* W(110) (clean surface), WOCl4 adsorbed, in-plane cell area 1.13 nm²: RPBE//r2SCAN+rVV10 (remark: not checked against measurements; the adsorbed molecule has a nearly broken bond) molecular E_ads, negative for exothermic adsorption -2.63 eV
* dried amorphous SiO2, with strained, exposed Si and 1.4 free OH per nm², (dimethylamino)trimethylsilane adsorbed, 1.45 nm² cell: ωB97M-V//r2SCAN+rVV10 (remark: not checked against measurements; one patch of a glass that a learned potential made; the slab has a lower form) molecular E_ads, negative for exothermic adsorption -1.93 eV
* amorphous Al2O3 film surface with an areal OH density of 7.2/nm², dicarbonyl(methylcyclopentadienyl)(nitrosyl)molybdenum adsorbed on a full inhibitor layer of acetic acid (bound by AcOH + OH* → C2H3O2* + H2O; 5.4 per nm²), less one molecule per cell,, in-plane cell area 1.11 nm²: ωB97M-V//r2SCAN+rVV10 (remark: not checked against measurements; one patch of a glass that a learned potential made; the reference layer relaxed to a lower form; the slab has a lower form) molecular E_ads, negative for exothermic adsorption -1.06 eV
* Cu(111) (clean surface), tetrakis(dimethylamido)hafnium adsorbed on a full inhibitor layer of 1-octanethiol (bound by OctSH → C8H17S* + ½ H2; 6.1 per nm²), in-plane cell area 1.48 nm²: r2SCAN+rVV10 (remark: not checked against measurements) molecular E_ads, negative for exothermic adsorption -0.49 eV
* Ru(0001), with a quarter layer of O in hcp hollows (2×2), tricarbonyl(trimethylenemethane)ruthenium adsorbed, 1.01 nm² cell: r2SCAN+rVV10 (remark: not checked against measurements) molecular E_ads, negative for exothermic adsorption -3.38 eV
* amorphous Si3N4 with 4.3 NH2 and 4.3 NH per nm², bis(tert-butylimido)bis(dimethylamido)molybdenum adsorbed on a full inhibitor layer of acetylacetone (enol) (bound by Hacac + NH2* → C5H7O2* + NH3; 3.4 per nm²), 1.16 nm² cell: r2SCAN+rVV10 (remark: not checked against measurements; crowded by its periodic images; one patch of a glass that a learned potential made; the slab has a lower form) molecular E_ads, negative for exothermic adsorption -0.86 eV
* Mo(110) (clean surface), MoCl5 adsorbed on a full inhibitor layer of CF3COOH (bound by CF3COOH → C2OF3* + O* + ½ H2; 3.9 per nm²), in-plane cell area 1.54 nm²: optB88-vdW//r2SCAN+rVV10 (remark: not checked against measurements) molecular E_ads, negative for exothermic adsorption -0.83 eV